Simulation summary

According to r²SCAN+rVV10+SOC, C3HClTe3 (P21/c) (at 6 gigapascals) has an effective mass of electrons of 0.87 m_0. At the r2SCAN level, CrRh2Pb (I4/mmm) (biaxially strained by +1% in the (001) plane) shows an atomic volume of 16 Å3/atom. At the LDA level, MnCoZn2 (I4/mmm) (at 9 gigapascals) shows a net spin moment of 1.0 Bohr magnetons per atom. According to HSE06, Ti4C2SnPb (P2/m) has a calculated band gap Eg of 0.0 eV. According to PBEsol, Nb6AlAu (Pm-3) has a density of states N(E) averaged over approximately EF ± 0.2 eV of 1.624 states/eV per atom. At the MACE-MPA-0 (machine-learned potential) level, Zr4HgC2Bi (P-6m2) shows a formation energy from the elements of -0.7 eV atom⁻¹. At the MACE-MPA-0 (machine-learned potential) level, Ti4B2SnPb (P2/m) (remark: without LO-TO splitting) shows a top zone-centre optical mode of 520 cm⁻¹. According to BLYP, Ta3Ti2W3 (Immm) (uniaxial strain ε = +1.6% along [001]) has a density of states N(E) averaged over approximately EF ± 0.2 eV of 1.058 states/eV per atom. According to PBEsol, MgAg2TeSe4 (Imma) (-0.5% biaxial strain in the (010) plane) has an atomic volume of 21 Å3/atom. According to r2SCAN, Rb2KAg3Sb2 (R-3m) (+1% biaxial strain in the (10-10) plane) has an effective mass of electrons of 0.35 m_0. According to PBEsol, CuPbH6 (R-3m) has a calculated band gap Eg of 0.0 eV. According to MACE-MPA-0 (machine-learned potential), YSc4AlN6 (P3m1) has a lowest zone-center optical phonon frequency (negative if imaginary) of 92.51 cm⁻¹.